| Compound | Space group | System | Functional | Energy of cleavage [J/m2] |
|---|---|---|---|---|
| BiScTe3 | #160 | nanosheet, 1 layer | r2SCAN+D3(BJ) | 0.39 |
| Ga2In6Se7Te | #8 | nanosheet, 1 layer | rVV10 | 0.33 |